Computed values

[r2SCAN meta-GGA] CrB-type ZrAl in No. 63: bulk modulus B0 = 115 GPa
[r2SCAN meta-GGA] hexagonal intermetallic LaPtIn in No. 189: density = 10.35 g/cm^3, formation energy with respect to competing phases = -62 meV atom⁻¹, cohesive energy = 5.11 eV per atom, D(EF) = 0.79 per eV per atom